{"formula": "RhPdZn2 intermetallic", "sg": "P4/mmm, no. 123", "xc": "r2SCAN", "orbital-resolved DOS at EF for Rh 4d (eV⁻¹ per Rh atom)": 0.39, "orbital-resolved DOS at EF for Pd 4d (eV⁻¹ per Pd atom)": 0.12, "orbital-resolved DOS at EF for Zn 3d (eV⁻¹ per Zn atom)": 0.010}
{"formula": "La2RhCu3Sn4 intermetallic", "sg": "P-4m2, no. 115", "xc": "r2SCAN", "orbital-resolved DOS at EF for La 5d (eV⁻¹ per La atom)": 0.63, "orbital-resolved DOS at EF for La 4f (eV⁻¹ per La atom)": 0.096, "orbital-resolved DOS at EF for Rh 4d (eV⁻¹ per Rh atom)": 0.82, "orbital-resolved DOS at EF for Cu 3d (eV⁻¹ per Cu atom)": 0.10, "orbital-resolved DOS at EF for Sn 5s (eV⁻¹ per Sn atom)": 0.060, "orbital-resolved DOS at EF for Sn 5p (eV⁻¹ per Sn atom)": 0.34}
{"formula": "Pu3Co intermetallic", "sg": "Cmcm, no. 63", "xc": "r2SCAN", "orbital-resolved DOS at EF for Pu 6d (eV⁻¹ per Pu atom)": 0.39, "orbital-resolved DOS at EF for Pu 5f (eV⁻¹ per Pu atom)": 1.73, "orbital-resolved DOS at EF for Co 3d (eV⁻¹ per Co atom)": 0.55}
{"formula": "Y2MgAu2 intermetallic", "sg": "P4/mbm, no. 127", "xc": "r2SCAN", "orbital-resolved DOS at EF for Y 4d (eV⁻¹ per Y atom)": 1.43, "orbital-resolved DOS at EF for Au 5d (eV⁻¹ per Au atom)": 0.071}